First-principles data

triclinic Ca15Hf2Ti13Tc2O48 (P1) by DFT (r2SCAN) → bulk modulus B 167 GPa
orthorhombic Zr2S (Pnma) by r2SCAN+rVV10 → bulk modulus B 139 GPa
Ni2GaSi3 (C2221), interstitial H by DFT (r2SCAN) → net cell magnetic moment change ΔM for one added H atom 0.00 Bohr magnetons
Pd3Zn23 (Pm) by DFT (r2SCAN) → atomic volume 14 Å3/atom